Computed values

With r²SCAN+rVV10, we obtain for TiI4 adsorbed on a full inhibitor layer of butanethiol (bound by BuSH → C4H9S* + ½ H2; 5.7 per nm²), less one molecule per cell, on clean (0001) surface of ruthenium (1.57 nm² cell) (remark: not checked against measurements; the adsorbed precursor is ionized, so this holds only at about one per cell) an energy change on adsorption of the intact molecule (negative if bound) of -1.19 eV.
With rev-vdW-DF2//r²SCAN+rVV10, we obtain for the reaction LaCp3 → La(C5H5)2* + C5H5* (LaCp3 = tris(cyclopentadienyl)lanthanum) on OH-terminated amorphous HfO$_2$ (6.7 OH nm⁻²) (1.19 nm² cell) (remark: r2SCAN+rVV10 missed its lab check on barriers; one patch of a glass that a learned potential made) a ΔE‡ (from the adsorbed state) of 0.74 eV and a transition-state energy relative to the separated reactants of -0.57 eV.
With r²SCAN+rVV10, we obtain for the reaction Hf(OtBu)4 → C16H35HfO4* + H* (by C-H scission, with the H going to the surface's N; Hf(OtBu)4 = tetrakis(tert-butoxo)hafnium) on bare TiN(100) (1.78 nm² cell) (remark: not checked against measurements; the product is barely a minimum) a ΔE$_r$ for forming the adsorbed products from the non-interacting reactants of -2.42 eV.
With transition-state theory on rev-vdW-DF2//r²SCAN+rVV10, we obtain for RuO4 adsorbed on OCH$_3$-terminated α-cristobalite SiO$_2$(101) (4.9 OCH$_3$/nm²) (1.63 nm² cell, gas at 10 Pa) (remark: not checked against measurements) a lg θ$_{eq}$ for molecular adsorption at 250 °C, with no reactions considered of -8.9.
Calculations on the reaction [C6H5N]H* + Al(iBu)3 → [C6H5N]Al(iBu)2* + isobutane (Al(iBu)3 = triisobutylaluminium) at a full inhibitor layer of aniline (bound by aniline → C6H6N* + ½ H2; 5.4 per nm²), less one molecule per cell, on bare Cu(111) (1.48 nm² cell) with optB88-vdW//r²SCAN+rVV10 (remark: not checked against measurements; a lower path may exist; from a constrained structure, not a true saddle) yield a transition-state energy relative to the separated reactants of 2.67 eV and a ΔE‡ (from the adsorbed state) of 3.63 eV.
Calculations on the reaction [C4H9S]* + WOCl4 → Cl* + [C4H9S]WOCl3 at a full inhibitor layer of butanethiol (bound by BuSH → C4H9S* + ½ H2; 6.1 per nm²) on clean (110) surface of tungsten (1.48 nm² cell) with r²SCAN+rVV10 (remark: not checked against measurements; from a constrained structure, not a true saddle; the top may be a constrained point on the way into the layer) yield a transition-state energy relative to the separated reactants of 2.53 eV.